A neutral missing Cu atom in CaCu2Sb2O4Se2 [I4/mmm, no. 139] (vs. pure elements, 44 atoms/cell) was studied in r²SCAN+D3(BJ)-ATM (remark: doubtful: it includes the strain energy of another functional's geometry), where its formation energy E_f equals 1.25 eV. Within r²SCAN, neutral H in an interstitial position in Cs2ZrO3 [Cmcm, no. 63] (vs. pure elements, 36 atoms/cell) (remark: doubtful) is found to have a formation energy E_f of 2.34 eV. Within r²SCAN+rVV10, a neutral Sn vacancy (next to 3 Si and 1 Sn) in Sn2Si5 [C2/m] (42-atom cell, Sn-rich) (remark: doubtful: it includes the strain energy of another functional's geometry) is found to have a formation energy E_f of 3.14 eV. Within HSE06, a neutral missing Te atom (next to 3 La, 1 Sc and 2 Y) in La3Y2ScTe6 [C2/m, no. 12] (vs. pure elements, 36 atoms/cell) (remark: doubtful: it includes the strain energy of another functional's geometry) is found to have a formation energy E_f of 3.96 eV. Within HSE06, a neutral Ca vacancy in CaYRh2 [P4/mmm] (32-atom cell, from the pure elements) (remark: doubtful: it includes the strain energy of another functional's geometry) is found to have a formation energy E_f of 3.13 eV. Within PBEsol, a neutral missing O atom (site 1 of 2) in La2NiGaO6 [C2/m, no. 12] (vs. pure elements, 40 atoms/cell) is found to have a formation energy E_f of 2.72 eV. Within WC, neutral H in an interstitial position in double perovskite LiLa2SbO6 (vs. pure elements, 40 atoms/cell) (remark: doubtful: it includes the strain energy of another functional's geometry) is found to have a formation energy E_f of 1.49 eV. Neutral H in an interstitial position in CsGaP [Immm, no. 71] (vs. pure elements, 30 atoms/cell) was studied in optPBE-vdW (remark: doubtful: it includes the strain energy of another functional's geometry), where its formation energy E_f equals 0.07 eV. Within HSE06, a neutral Ge interstitial in tetragonal GeS2 [I-42d] (30-atom cell, Ge-rich) (remark: doubtful: it includes the strain energy of another functional's geometry) is found to have a formation energy E_f of 2.31 eV. A neutral O interstitial in VTaO4 [P2/c] (24-atom cell, from the pure elements) was studied in MS-PBEl (remark: doubtful: it includes the strain energy of another functional's geometry), where its formation energy E_f equals 1.57 eV. Within r²SCAN, a neutral Ga-on-Rh antisite in Mg2RhGa [P63/mmc, no. 194] (vs. pure elements, 32 atoms/cell) is found to have a formation energy E_f of 0.66 eV. A neutral Ge-on-Sn antisite (site 2 of 3) in ordered Sn0.375Ge0.25Si0.375 [Pmm2, no. 25] (vs. pure elements, 32 atoms/cell) was studied in SevenNet-0 (machine-learned potential), where its formation energy E_f equals -0.17 eV. Within r²SCAN+D3(BJ)-ATM, a neutral missing Se atom (next to 3 Cd and 1 Zn) in ordered Cd0.6Zn0.4S0.2Se0.8 [Cm, no. 8] (vs. pure elements, 30 atoms/cell) is found to have a formation energy E_f of 2.70 eV. A neutral Hg-on-Pb antisite (site 2 of 2) in Pb2Sn3HgS6 [P1, no. 1] (vs. pure elements, 36 atoms/cell) was studied in HSE06 (remark: doubtful: it includes the strain energy of another functional's geometry), where its formation energy E_f equals 0.69 eV. Within WC, a neutral Si interstitial in La3Pt2Si4 [C2/m] (27-atom cell, from the pure elements) (remark: doubtful: it includes the strain energy of another functional's geometry) is found to have a formation energy E_f of 1.01 eV. Within SOGGA, neutral interstitial N in TaWMo2N4 [C2, no. 5] (vs. pure elements, 24 atoms/cell) (remark: doubtful: it includes the strain energy of another functional's geometry) is found to have a formation energy E_f of 2.27 eV.